Simulation summary

crystal; system; theory; remark; leading-edge position of the O K-edge XAS at σ_abs = 0.25 Mb [eV]; O K-edge XAS centroid (528–548 eV) [eV]; energy of the 1st of 2 peaks in the oxygen K-edge X-ray absorption spectrum [eV]; E_peak (O K-edge XAS, 2nd of 2 peaks) [eV]
amorphous InGaZnO4 quenched at 270 K/ps; "O atom (neighbours Ga at 1.89 Å (which has 4 O), Ga at 1.91 Å (4 O), Ga at 1.98 Å (4 O); 1.68 Å from the defect) at an O vacancy (charge +2; the missing O was bonded to 1 In and 2 Ga; nearest metals Ga at 1.6 Å, Ga at 2.1 Å, In at 2.3 Å, In at 3.3 Å and Zn at 3.6 Å), 1 eV broadening, energy scale calibrated to ZnO's measured peak"; r2SCAN with a full core hole; "such values missed their lab check; a learned potential made the glass; includes a lasting rearrangement of the glass"; 532.40; 538.35; 535.1; 542.6